DFT results

## Zn4CdMgS6 (space group #25)
r2SCAN results
mean atomic volume: 21.0 Å^3/atom